Computed values

According to r²SCAN+rVV10, CsNaTlCl6 [Cm] has a formation energy from the elements of -1.40 eV per atom.

According to r²SCAN, Ca2PtAu [Fm-3m] has a formation energy from the elements of -0.89 eV per atom.

According to r²SCAN, LaNiSb2 [P4/nmm] has a formation energy from the elements of -0.85 eV per atom.

According to r²SCAN+rVV10, ZrTe2I2 [C2/m] has a formation energy from the elements of -0.85 eV per atom.

According to r²SCAN+rVV10, RaYBr5 [C2/c, no. 15] has a formation energy from the elements of -2.29 eV per atom.

According to r²SCAN, Dy2Zn17 [R-3m] has a formation energy from the elements of -0.29 eV per atom.

According to r²SCAN, Sc6Ni2Sb [Immm, no. 71] has a formation energy from the elements of -0.48 eV per atom.

According to r²SCAN+U, KVHBP2O9 [P-1, no. 2] has a formation energy from the elements of -2.48 eV per atom.